## CuSbSe in Pnma
r²SCAN+rVV10 results
density: 6.00 g/cm³
energy above competing phases: 19 meV/atom
cohesive energy: 3.36 eV/atom

## Zn5Pd6 in I4/mmm
r2SCAN meta-GGA results
bulk modulus: 162 GPa

## Mg3K6As4S12 in I-43d
HSE06 hybrid DFT results
formation energy: -0.90 eV/atom

## AlCd2AgSe4 in I-42m
Boltzmann equation in r²SCAN+rVV10 results
share of the lattice thermal conductivity that is tunnelling between modes at 300 K by the Boltzmann equation in r2SCAN: 6.31 %
ratio of the lattice thermal conductivity in r2SCAN with dispersion forces at 300 K in the best direction to that in the worst: 1
lattice thermal conductivity in r2SCAN with dispersion forces at 300 K in the worst direction: 1.61 W/(m K)
mean width of the phonons, as a share of their frequency, in r2SCAN with dispersion forces at 300 K: 3.8 %
mean lattice thermal conductivity at 300 K by the Boltzmann equation in r2SCAN: 1.63 W/(m K)

## InPbSeI in R3m
r²SCAN+rVV10 results
formation energy: -0.55 eV/atom

## SnCuTi in P6_3mc, (10-12) surface plane
r²SCAN+rVV10 results
surface energy: 1.54 J/m2

## LiTiO2 in I41/amd
PBEsol, quasi-harmonic to first order results
mean linear thermal expansion at 300 K by PBEsol: 12.9 10⁻⁶/K
mean linear thermal expansion from 300 to 1000 K by PBEsol: 15.6 10⁻⁶/K
mean Grüneisen parameter at 300 K by PBEsol: 1.79
thermal pressure coefficient at 300 K by PBEsol: 6.59 MPa/K
thermal expansion along a at 300 K by PBEsol: 10.7 10⁻⁶/K
thermal expansion along b at 300 K by PBEsol: 10.7 10⁻⁶/K

## Ta2Sc5B12 in C2/m
r2SCAN meta-GGA results
volume: 10.3 Å³/atom

## Ti3Mg6O5N4 in P-3m1
r²SCAN, for the best-conducting or the mean polarisation results
energy of the lowest plasmon for the best-conducting or the mean polarisation: 1.73 eV

## LuGdO3 in Ibca
r2SCAN meta-GGA results
formation energy: -3.78 eV/atom

## (P2Cl2)(AsCl3)4 in P-1
the Bethe-Salpeter equation (on r²SCAN's bands) results
binding energy of the lowest singlet exciton by the Bethe-Salpeter equation: 2.007 eV
separation of the lowest singlet from the first that isn't dark: 565 meV
height of the lowest singlet exciton above the lowest triplet: 1273.8 meV

## IrWB4 in P-6m2
Meep, on r²SCAN results
contrast of the mask's dense lines: 97.1 %
mask's difference in best focus between two pitches: 5.5 nm